First-principles data

Within transition-state theory on HSE06-D3(BJ)//r²SCAN+rVV10, the reaction C2H3O2* + H2O → AcOH + OH* at a full inhibitor layer of acetic acid (bound by AcOH + OH* → C2H3O2* + H2O; 3.4 per nm²) on amorphous WO3 slab with a surface OH density of 4.1 per nm², modeling the native oxide on tungsten (lateral cell area 1.46 nm², under 10 Pa of gas) (remark: r2SCAN+rVV10 missed its lab check on layers' densities and losses; a higher saddle may lie on the way; one patch of a glass that a learned potential made) is found to have a lg of the reactive collision probability at the surface at 250 °C of -13.9.

Within transition-state theory on r²SCAN+rVV10, the reaction Et2S2 → C2H5S* + C2H5S* (Et2S2 = diethyl disulfide) on bare Ru(0001) slab (lateral cell area 1.01 nm², under 10 Pa of gas) (remark: this method missed its lab check on sticking probabilities; an upper limit; no saddle was found) is found to have a lg of the reactive collision probability at the surface at 250 °C of 0.0.